With r²SCAN+rVV10, we obtain for an isolated sheet of GeSe3Sn in P21/c (2 ML) a hole effective mass m_h* harmonically averaged over directions of 0.562 m_0.

With GGA-PBEsol, we obtain for a Be dopant on an Ir site (Be_Ir) in Ge4Ir in P3121 (sublattice concentration 1/6) a N(E) within ~0.4 eV of E_F of 0.295 states/eV per atom.